Within optB88-vdW, LuScCu2O2Se2 in P4mm is found to have a calculated band gap E_g of 1.22 eV.
Within OFR2, a neutral Sr vacancy in Sr3AlO in Pm-3m (40-atom cell) is found to have an average DOS within approximately ±0.4 eV of the Fermi level of 0.725 states/eV per atom.
A neutral Sn antisite on the Se site (site 2 of 3) in Hf₃SnSe₈ in P2/m, no. 10 (24 atoms per supercell, pure elements as reference) was studied in r2SCAN+D3(BJ), where its E_f equals 2.03 eV.
Within MS1, a neutral Ga monovacancy in MgAu₈Ga₂ in P1̄, no. 2 (calculated in a cell of 33 atoms) is found to have an average DOS within approximately ±0.4 eV of the Fermi level of 0.253 states/eV per atom.
MoRuGe in P6̄m2, no. 187 was studied in MACE-MPA-0 (machine-learned potential), where its lowest zone-centre optic mode frequency (negative when imaginary) equals 58.66 1/cm.
Within HSEsol, a neutral Nb monovacancy (site 1 of 5) in TiNb₁₄Al in P4/mmm, no. 123 (calculated in a cell of 32 atoms) is found to have an average DOS within approximately ±0.4 eV of the Fermi level of 0.956 states/eV per atom.
Within DFT (PBEsol), the (010) surface of MgZn3S4 in Cm (3.8 Å film) is found to have an IP of 6.39 eV.
Within rVV10, Bi-site Ge (site 1 of 3) in Bi₃InSe₆ in Cm, no. 8 (1/9 substitution) is found to have a substitution energy of 0.73 eV.
A neutral B monovacancy in LaRuCoB₂ in I4̄m2, no. 119 (calculated in a cell of 25 atoms) was studied in r2SCAN meta-GGA, where its average outward relaxation of the first-neighbor shell around the defect equals -0.043 Å and its maximum host-atom displacement Δr_max equals 0.216 Å.
NiSn₂ in Fm3̄m, no. 225 was studied in optB88-vdW (remark: doubtful), where its average DOS within approximately ±0.4 eV of the Fermi level equals 0.452 states/eV per atom.
Within PET-OMAD-S (machine-learned potential), ordered K₀.₅Na₀.₅GeAs in P3m1, no. 156 (remark: without LO-TO splitting) is found to have a highest phonon wavenumber at q = 0 (without LO–TO splitting) of 261 1/cm.
A (001) film of Au3In (about 10 Å thick, with Sb for the outermost In) was studied in HSE06 hybrid DFT, where its workfunction equals 4.58 eV.
The (100) facet of Hf₂Rh₂In in P4/mbm, no. 127 (t_film = 11.3 Å) was studied in N12 (remark: doubtful: it includes the strain energy of another functional's geometry), where its E_surf equals 1.89 J m⁻².
Within r2SCAN+SOC, the (100) facet of SnGe₄C in I4̄m2, no. 119 (3.8 Å film with H-terminated surfaces) is found to have an E_vac − E_CBM of 3.90 eV.
Within revPBE0, Cs₂MgCl₄ in I4/mmm, no. 139 is found to have a G_Hill of 7.99 GPa, an E_VRH of 20.25 GPa, a c11 of 28.74 GPa, a c12 of 8.98 GPa, a c13 of 7.93 GPa and a c33 of 23.86 GPa.
Within HISS, the (010) facet of MgBe₂Te₃ in Cc, no. 9 (t_film = 12.6 Å) is found to have a calculated smallest valence-to-conduction band gap at the same k-point of 3.220 eV.